Computed values

At the r2SCAN level, the TiAl8(001) surface (space group I4/mmm, #139) (7.8 Å film) shows a N(E) within ~0.2 eV of E_F of 0.602 states/eV per atom. At the HSEsol level, the (100) surface of In3GaAl2N6 (space group C2) (5.0 Å film) shows a computed E_g^dir of 1.739 eV. At the r2SCAN level, sulfur-site phosphorus (next to 3 Mo) in TaMoSSe3 (space group P3m1, #156) (1 in 6) shows a N(E) within ~0.4 eV of E_F of 0.420 states/eV per atom. According to r2SCAN, t-hafnium oxide has a unit cell dimension a of 3.561 Å, a length of lattice vector c of 5.173 Å and a crystallographic density D_x of 10.65 g/cm3. Experimentally, HfO2 (tetragonal, P42/nmc) has a density of 10 g/cm³ (high-temperature form). At the r2SCAN level, a two-dimensional crystal of W2SeTe3 shows a N(E) within ~0.4 eV of E_F of 0.186 states/eV per atom. At the HSEsol level, Li2PdZnO4 (space group P2/m, #10) (remark: doubtful) shows a reciprocal of the direction-averaged inverse hole effective mass of 1.153 m_0. At the r2SCAN+D3(BJ) level, Hf4S3Se3Te2 (space group P3m1, #156) shows a N(E) within ~0.4 eV of E_F of 0.185 states/eV per atom. At the HSE06 level, SrCa2ZnO4 (space group Cmcm, #63) shows a computed widest band gap in the vicinity of the Fermi level of 4.633 eV and a computed energy gap between occupied and unoccupied states of 4.633 eV. At the r2SCAN level, ZrW2 (space group P63/mmc, #194) shows an elastic stiffness coefficient c33 of 343.9 GPa, an elastic stiffness coefficient c44 of 72.62 GPa, a ν (Hill average) of 0.325, a longitudinal sound speed in the polycrystalline material of 4.969 km/s, an aggregate shear-wave velocity V_S of 2.532 km/s and a Debye temperature Θ_D from the average sound velocity of 319.2 K. According to r2SCAN, a neutral carbon vacancy in Ga3SiCN3 (space group Pm, #6) (32-atom cell) has a net spin magnetisation per cell of 2 μB and a maximum local spin moment of 0.103 μB. At the r2SCAN+SOC level, neutral antisite titanium on the niobium sublattice in TiNb2Sb (space group P42/mmc, #131) (32-atom cell) shows a N(E) within ~0.4 eV of E_F of 1.043 states/eV per atom. At the r2SCAN level, a neutral Pt vacancy in PtCu6 (space group I4/mmm) (35-atom cell) shows an average outward displacement of the defect's nearest neighbors of -0.063 Å and a max. displacement of host atoms of 0.092 Å.